DFT results

| Crystal | Space group | Theory | Result |
|---|---|---|---|
| RbAsF6 | R-3 | DFT-r2SCAN | 1D u_rms(Rb) at 298 K 0.160 Å; 1D u_rms(As) at 298 K 0.135 Å; 1D u_rms(F) at 298 K 0.180 Å |
| melilite-type Eu2MgSi2O7 | - | DFT-r2SCAN | 1D u_rms(Eu) at 298 K 0.087 Å; 1D u_rms(Mg) at 298 K 0.079 Å; 1D u_rms(Si) at 298 K 0.071 Å; 1D u_rms(O) at 298 K 0.095 Å |
| Mo4 Na4 O16 U1 | I4_1/a, tetragonal | r2SCAN+U | 1D u_rms(Na) at 298 K 0.126 Å; 1D u_rms(U) at 298 K 0.080 Å; 1D u_rms(Mo) at 298 K 0.091 Å; 1D u_rms(O) at 298 K 0.117 Å |
| Cr1 Ga1 O6 Te1 | P4_2nm, tetragonal | r2SCAN+U | 1D u_rms(Ga) at 298 K 0.058 Å; 1D u_rms(Cr) at 298 K 0.052 Å; 1D u_rms(Te) at 298 K 0.046 Å; 1D u_rms(O) at 298 K 0.068 Å |
| Ni1 Ta1 Te5 | Cmcm, orthorhombic | r2SCAN+rVV10 | 1D u_rms(Ni) at 298 K 0.093 Å; 1D u_rms(Ta) at 298 K 0.080 Å; 1D u_rms(Te) at 298 K 0.096 Å |
| O6 Rh1 Sr4 | R-3c, rhombohedral | DFT-r2SCAN | 1D u_rms(Sr) at 298 K 0.080 Å; 1D u_rms(Rh) at 298 K 0.059 Å; 1D u_rms(O) at 298 K 0.085 Å |
| Ba6 S2 Se1 Te3 | C2/m, monoclinic | r2SCAN+rVV10 | 1D u_rms(Ba) at 298 K 0.109 Å; 1D u_rms(Te) at 298 K 0.110 Å; 1D u_rms(Se) at 298 K 0.111 Å; 1D u_rms(S) at 298 K 0.114 Å |
| Zr6FeGa2 | P-62m | DFT-r2SCAN | 1D u_rms(Zr) at 298 K 0.083 Å; 1D u_rms(Fe) at 298 K 0.090 Å; 1D u_rms(Ga) at 298 K 0.095 Å |
| As2 Gd5 I1 O10 | C2/m, monoclinic | DFT-r2SCAN | 1D u_rms(Gd) at 298 K 0.072 Å; 1D u_rms(As) at 298 K 0.074 Å; 1D u_rms(O) at 298 K 0.091 Å; 1D u_rms(I) at 298 K 0.108 Å |
| Ag1 Te1 Tl1 | Pnma, orthorhombic | r2SCAN+rVV10 | 1D u_rms(Tl) at 298 K 0.178 Å; 1D u_rms(Ag) at 298 K 0.193 Å; 1D u_rms(Te) at 298 K 0.140 Å |
| Ca5TeSe4 | I4/m | r2SCAN+rVV10 | 1D u_rms(Ca) at 298 K 0.100 Å; 1D u_rms(Te) at 298 K 0.090 Å; 1D u_rms(Se) at 298 K 0.093 Å |
| Ba1 La2 S5 Zn1 | I4/mcm, tetragonal | DFT-r2SCAN | 1D u_rms(Ba) at 298 K 0.113 Å; 1D u_rms(La) at 298 K 0.087 Å; 1D u_rms(Zn) at 298 K 0.096 Å; 1D u_rms(S) at 298 K 0.104 Å |
| Ba2Ca2SbAsO | I4mm | r2SCAN+rVV10 | 1D u_rms(Ba) at 298 K 0.104 Å; 1D u_rms(Ca) at 298 K 0.095 Å; 1D u_rms(Sb) at 298 K 0.090 Å; 1D u_rms(As) at 298 K 0.096 Å; 1D u_rms(O) at 298 K 0.098 Å |
| Ge2 Ir2 Tb1 | P4/nmm, tetragonal | DFT-r2SCAN | 1D u_rms(Tb) at 298 K 0.090 Å; 1D u_rms(Ir) at 298 K 0.076 Å; 1D u_rms(Ge) at 298 K 0.080 Å |
| AgCuFeF6 | C2/c | r2SCAN+U | 1D u_rms(Ag) at 298 K 0.133 Å; 1D u_rms(Cu) at 298 K 0.123 Å; 1D u_rms(Fe) at 298 K 0.117 Å; 1D u_rms(F) at 298 K 0.149 Å |
| LuYO2(O2) | Cm | DFT-r2SCAN | 1D u_rms(Lu) at 298 K 0.061 Å; 1D u_rms(Y) at 298 K 0.062 Å; 1D u_rms(O) at 298 K 0.074 Å |